{"formula": "wurtzite aluminium nitride", "sg": "P63mc", "case": "antisite N on the Al sublattice, net spin 0 μB at charge 0 and 1 μB at charge -1, in a metastable form at charge 0", "xc": "DD-r2SCAN", "remark": "a lower electronic state was found; such values missed their lab check", "FWHM at 0 K of the luminescence from electron capture by a centre of charge 0 [eV]": 0.60, "FWHM at 0 K of the luminescence from hole capture by a centre of charge -1 [eV]": 0.57}
{"formula": "SiH2I2 adsorbed on the Si-terminated (112) surface of tetragonal MoSi2 precovered with Si at 16.9 nm⁻²", "case": "1.24 nm² cell", "xc": "r2SCAN+rVV10//rev-vdW-DF2", "remark": "the same calculation in rev-vdW-DF2 missed its lab check on clean surfaces; the surface itself rearranges; the layer rearranges into a lower form than its reference; the layer has a lower arrangement that the search missed", "adsorbate binding energy (negative = attractive) [eV]": -0.66, "change in adsorbate binding energy from the clean surface (positive = weakened, negative = strengthened) [eV]": -0.01}
{"formula": "bare Rh(111)", "case": "O atom (in CHO2; bonded to C, and to Rh of the surface) of reacted HCOOH (split into CHO2 (on Rh) and H (on Rh)), coverage 1.01 per nm²", "xc": "r2SCAN ΔSCF on r2SCAN+rVV10 geometries", "remark": "not checked against measurements; other products may be lower", "O 1s XPS chemical shift referenced to O bonded to C in the free HCOOH molecule after addition of the adsorbate-free surface's work function [eV]": -2.81, "O 1s initial-state shift vs. C-bound O in HCOOH(g), adsorbate-free surface work function added [eV]": 1.31, "final-state relaxation contribution to the O 1s chemical shift from oxygen bonded to carbon in the free HCOOH molecule, vacuum-referenced by adding the adsorbate-free surface's work function [eV]": -4.12}
{"formula": "Sr-doped tetragonal (P42/nmc) ZrO2 with Sr on 3.12% of cation sites and compensating vacancies on 1.56% of O sites", "case": "clamped to the polar phase's (111) plane at 0% biaxial strain, in its own lowest orientation, one quasi-random Zr31SrO63 cell", "xc": "r2SCAN+rVV10", "remark": "not checked against measurements", "shortest lattice parameter of the pseudocubic cell [angstrom]": 5.103, "intermediate pseudocubic lattice parameter [angstrom]": 5.107, "largest of the three pseudocubic cell lengths [angstrom]": 5.209}